Cu4VMn3O8 (C2/m) by PBE+U → net magnetic moment μ 0.9 μ_B/atom
Mn2FeCo intermetallic (Pmmm, orthorhombic) by GGA-PBE → net magnetic moment μ 1.6 μ_B/atom
cobalt platinum boride CoPtB (Ima2, orthorhombic) by AM05 → net magnetic moment μ 0.2 μ_B/atom
Ta2Mo2Co11Ni (Amm2), -0.75% biaxial strain in the (001) plane by GGA-PBE → net magnetic moment μ 0.1 μ_B/atom
Fe7Ni intermetallic (Im-3m, cubic), +1.5% uniaxial strain along [110] by GGA-PBE → net magnetic moment μ 2.3 μ_B/atom
Co3Ni3PdZn intermetallic (P4mm, tetragonal), -1.5% biaxial strain in the (110) plane, other dimensions held by GGA-PBEsol → net magnetic moment μ 0.9 μ_B/atom
MnCoFe6 intermetallic (R-3m, rhombohedral) by GGA-PBE → net magnetic moment μ 2.1 μ_B/atom
rubidium potassium cobalt oxide Rb2K2Co3O5 (P-1, triclinic) by r²SCAN → net magnetic moment μ 0.0 μ_B/atom